First-principles data

MACE-MPA-0 (machine-learned potential) run on CaCuAl (space group I4/mmm), (100) surface, 6.5 Å film finished: specific surface energy = 0.8 J m-2
HSE06 run on As1 Bi2 La6 Te3 (space group P-1, triclinic), neutral Te vacancy (V_Te) (site 2 of 2), pure-element reservoirs, 36-atom supercell (remark: doubtful: it includes the strain energy of another functional's geometry) finished: formation energy = 4.3 eV
MS-PBEl run on TaW3S5Se3 (space group Cm), neutral Se-on-W antisite (site 2 of 3), 24-atom cell, from the pure elements (remark: doubtful: it includes the strain energy of another functional's geometry) finished: formation energy = 4.7 eV
LDA run on Ba2 Mn1 Si3 (space group Fmmm, orthorhombic) finished: calculated energy gap = 0.0 eV